Computed values

r²SCAN gives BaMgZnGa2 [No. 119] an E_form of -0.37 eV atom⁻¹.